DFT results

compound & symmetry & case & method & remark & VBM depth below vacuum [eV] \\
\hline
lonsdaleite (C) & P63/mmc & (10-10) surface, 4.4 Å film, hydrogen-capped & vdW-DF & - & 4.04 \\
schiavinatoite (BNbO4) & - & (110) face, film thickness 8.7 Å & HSE06@PBE & - & 9.08 \\
ZrPtS2Se2 & - & sheet & PBEsol & doubtful & 5.83 \\
CuPt-ordered In0.5Ga0.5P & R3m, #160 & (11-20) face, film thickness 6.0 Å & PBEsol+D3(BJ) & - & 5.33 \\